crystal  space group  system  theory  remark  result
AlInPSb  Pmc2₁  -  PET-OMat-S (machine-learned potential)  -  shear modulus (VRH average) 28.51 GPa; Young's modulus E in the Hill approximation 72.52 GPa; VRH Poisson's ratio 0.272; hardness (Vickers, empirical estimate) 4.305 GPa; polycrystalline P-wave velocity 4.556 km s⁻¹; transverse sound velocity vt of the polycrystalline aggregate 2.549 km s⁻¹
AsGa₂In₂Sb₃  Pmm2  -  DFT-PBEsol  without LO-TO splitting  highest phonon wavenumber at q = 0 (without LO–TO splitting) 219 cm^-1
CaIrRuSi₂  I4̄m2  -  DFT-r2SCAN  -  electrical resistivity at 300 K 25 micro-ohm cm
AlAuPt₂  P4/mmm  keeping the Pt₂CuAl lattice  r2SCAN+rVV10  -  theoretical energy gap 0.0 eV
Gd₆O₁₂Te  R3̄  -  DFT-r2SCAN  -  elastic stiffness constant C33 251.8 GPa; elastic stiffness constant C44 72.87 GPa; maximum spin magnetic moment on a single atom 6.901 μB; VRH Poisson's ratio 0.297; polycrystalline P-wave velocity 5.574 km s⁻¹; transverse sound velocity vt of the polycrystalline aggregate 2.995 km s⁻¹
P4SeS  P-1  -  DFT (LDA)  doubtful: it relaxed to a cell whose proportions differ from the given one's by over 8%  ΔH_mix relative to P₂Se (C2/m) and P₂S (C2/m) -1.889 meV atom⁻¹
AgBr₆Cs₂Y  Fm3̄m  -  DFT-r2SCAN  -  volume per atom 36 A^3/atom
Al₃Ni₂  Immm  -2% isotropic strain within the (100) plane  BEEF-vdW  -  electronic density of states near the Fermi level (within about 0.2 eV) 0.426 states/eV per atom; ΔE vs. the undeformed cell 7.840 meV atom⁻¹; mean in-plane stress σ∥ (positive = tensile) -4.603 GPa